Crystal & Symmetry & Case & Method & Remark & E_form [eV] \\
\hline
tetragonal Cu1 Mn2 Rh9 & P4/mmm, #123 & neutral Va_{Rh} (site 3 of 4), 48-atom host supercell, chemical potentials taken from the elemental phases & r2SCAN+rVV10 & doubtful: it includes the strain energy of another functional's geometry & 1.92 \\
Au2Ag & I41/amd & neutral Ag interstitial, 24-atom cell, Ag-rich & GGA-PBEsol & - & 4.43 \\
tetragonal Fe1 Ni1 Pd1 Pt1 & I-4m2, #119 & neutral Pt_{Pd}, 32-atom host supercell, chemical potentials taken from the elemental phases & r2SCAN meta-GGA & - & -0.37 \\
tetragonal Au2 Cs3 I1 & P4/mmm, #123 & neutral Va_{Cs} (next to 4 Au, 6 Cs and 4 I), 24-atom host supercell, chemical potentials taken from the elemental phases & r2SCAN meta-GGA & doubtful: the cell, or its vacuum, may be too small for this result & 2.85 \\
YPd5Si & P4/mmm & neutral Si vacancy, 28-atom cell, from the pure elements & DFT-LDA & doubtful: it includes the strain energy of another functional's geometry & 4.85 \\
Pd3NiSi4 & Pm & neutral Pd vacancy (site 2 of 3), 32-atom cell, from the pure elements & r2SCAN meta-GGA & - & 2.37 \\
trigonal Au2 Ni7 & P-31m, #162 & neutral Va_{Ni} (next to 6 Au and 6 Ni), Au-rich case, periodic cell with 27 atoms & r2SCAN meta-GGA & - & 0.65 \\
orthorhombic Ge2 Sc1 Y1 & Pmc2_1, #26 & neutral Sc_{Y}, 32-atom host supercell, chemical potentials taken from the elemental phases & HSE06 hybrid DFT & doubtful: it includes the strain energy of another functional's geometry & 0.20 \\
monoclinic Co1 Fe4 Mn1 Ni2 & P2/m, #10 & neutral Mn_{Co}, 32-atom host supercell, chemical potentials taken from the elemental phases & GGA-PBEsol & doubtful & 0.01 \\
rhombohedral C1 Hf2 N3 Zr2 & R-3m, #166 & neutral Va_{Hf}, 32-atom host supercell, chemical potentials taken from the elemental phases & DFT-LDA & doubtful: it includes the strain energy of another functional's geometry & 3.70 \\
triclinic Al3 As3 In4 P4 & P1, #1 & neutral Va_{In} (site 1 of 4), 28-atom host supercell, chemical potentials taken from the elemental phases & PET-OMat-S (machine-learned potential) & - & 3.43 \\
monoclinic O4 S1 Te1 & Cc, #9 & neutral Va_{O} (site 4 of 4), 24-atom host supercell, chemical potentials taken from the elemental phases & GGA-PBEsol & - & 2.64 \\